First-principles data

When titanium orthosilicate (TiSiO4) (C2) (+0.5% equibiaxial strain in (001)) is calculated with PET-OMat-S (machine-learned potential), the energy relative to the unstrained structure is 0.508 meV/atom and the average of the two in-plane principal stresses (tension taken as positive) is 0.784 GPa.

When a 2D sheet of TiSnS4 (under an in-plane biaxial strain of +2.4%) is calculated with PET-MAD-S 1.6 (machine-learned potential), the energy relative to the unstrained structure is 11.69 meV/atom and the average in-plane stress σ2D (+ tensile, − compressive) is 2.046 N/m.

When Hf5C2N3 (C2/m) (-3% equibiaxial strain in (001)) is calculated with DFT (PBE) (remark: doubtful), the energy relative to the unstrained structure is 42.12 meV/atom.

We ran PET-MAD-S 1.6 (machine-learned potential) on PdPtGe (Amm2) (applied [010]–[001] shear of +1.8%) and found that its energy relative to the unstrained structure is 0.292 meV/atom and its shearing stress is 0.360 GPa.

When CaMnSSe (Cm) (+1.6% uniaxial strain along [100], other dimensions held) is calculated with PET-OMat-S (machine-learned potential), the energy relative to the unstrained structure is 1.648 meV/atom and the uniaxial stress σ (positive in tension) is 1.469 GPa.

We ran PET-MAD-S 1.6 (machine-learned potential) on Ga4Br7 (R-3m) (+0.75% equibiaxial strain in (0001)) and found that its energy relative to the unstrained structure is 0.403 meV/atom and its average of the two in-plane principal stresses (tension taken as positive) is 0.253 GPa.

When a 2D sheet of GeSSe (under an in-plane biaxial strain of +1.6%) is calculated with r2SCAN meta-GGA, the energy relative to the unstrained structure is 6.072 meV/atom and the average in-plane stress σ2D (+ tensile, − compressive) is 1.712 N/m.

When PbZrS3 (Pnma) (-2.4% equibiaxial strain in (010)) is calculated with PET-OMAD-S (machine-learned potential), the energy relative to the unstrained structure is 5.848 meV/atom and the average of the two in-plane principal stresses (tension taken as positive) is -1.834 GPa.

We ran DFT-LDA on Bi2SbSe3 (P3m1) (+2% equibiaxial strain in (0001)) and found that its energy relative to the unstrained structure is 6.011 meV/atom and its average of the two in-plane principal stresses (tension taken as positive) is 1.716 GPa.

When cubic perovskite lanthanum aluminate (+2% equibiaxial strain in (111), other strain components zero) is calculated with DFT (PBE), the energy relative to the unstrained structure is 12.39 meV/atom and the average of the two in-plane principal stresses (tension taken as positive) is 8.779 GPa.

When BiYO2Te (I4mm) (+2.4% [100] uniaxial strain) is calculated with PBE+D3(BJ), the energy relative to the unstrained structure is 4.558 meV/atom and the uniaxial stress σ (positive in tension) is 3.215 GPa.

We ran SevenNet-0 (machine-learned potential) on a 2D sheet of ordered In0.75Ga0.25S (under an in-plane biaxial strain of +0.5%) and found that its energy relative to the unstrained structure is 0.398 meV/atom and its average in-plane stress σ2D (+ tensile, − compressive) is 0.392 N/m.

When Ga4TeSeS2 (P3m1) (-3% equibiaxial strain in (0001), other strain components zero) is calculated with PET-MAD-S 1.6+D3(BJ) (machine-learned potential), the energy relative to the unstrained structure is 17.99 meV/atom and the average of the two in-plane principal stresses (tension taken as positive) is -4.238 GPa.

When ordered Sc0.5In0.5N (C2/m) (+1.6% equibiaxial strain in (001), other strain components zero) is calculated with DFT (PBEsol), the energy relative to the unstrained structure is 8.387 meV/atom and the average of the two in-plane principal stresses (tension taken as positive) is 7.098 GPa.

We ran MACE-MPA-0 (machine-learned potential) on ZnHgSSe (R3m) (+2% [11-20] uniaxial strain) and found that its energy relative to the unstrained structure is 1.590 meV/atom and its uniaxial stress σ (positive in tension) is 1.004 GPa.

We ran PET-OMat-S (machine-learned potential) on Fe2CoNi (I-4m2) (+2.4% [110] uniaxial strain) and found that its energy relative to the unstrained structure is 3.670 meV/atom and its uniaxial stress σ (positive in tension) is 4.158 GPa.

We ran DFT (PBEsol) on MgZnHg6SeSTe6 (R3m) (+0.75% equibiaxial strain in (0001)) and found that its energy relative to the unstrained structure is 0.726 meV/atom and its average of the two in-plane principal stresses (tension taken as positive) is 0.519 GPa.

When BaSrZr2O6 (Amm2) (+0.5% biaxial strain in the (001) plane) is calculated with SevenNet-0 (machine-learned potential), the energy relative to the unstrained structure is 0.665 meV/atom and the average of the two in-plane principal stresses (tension taken as positive) is 1.400 GPa.

We ran DFT (PBEsol) on BaNCSCl (P21/m) (+1.5% [010] uniaxial strain) and found that its energy relative to the unstrained structure is 0.480 meV/atom and its uniaxial stress σ (positive in tension) is 0.468 GPa.

When ordered Ta0.5Nb0.5C (R-3m) (+3% [11-20] uniaxial strain) is calculated with PET-OMat-S (machine-learned potential), the energy relative to the unstrained structure is 11.86 meV/atom and the uniaxial stress σ (positive in tension) is 11.21 GPa.

We ran DFT (PBE) on PdCuSn8 (C222) (+1.2% [100] uniaxial strain) (remark: doubtful) and found that its energy relative to the unstrained structure is 0.404 meV/atom.

When Sc3InGa2N6 (P3m1) (-3.6% biaxial strain in the (0001) plane, other dimensions held) is calculated with PET-OMat-S+D3(BJ) (machine-learned potential), the energy relative to the unstrained structure is 48.98 meV/atom and the average of the two in-plane principal stresses (tension taken as positive) is -21.69 GPa.

We ran MACE-MPA-0 (machine-learned potential) on cubic mercury telluride (F-43m) (applied [110]–[001] shear of +4.5%) and found that its energy relative to the unstrained structure is 4.951 meV/atom and its shearing stress is 0.960 GPa.

When ordered CaSe0.5Te0.5 (R-3m) (-1% equibiaxial strain in (10-10)) is calculated with PET-OMAD-S (machine-learned potential), the energy relative to the unstrained structure is 1.555 meV/atom and the average of the two in-plane principal stresses (tension taken as positive) is -0.885 GPa.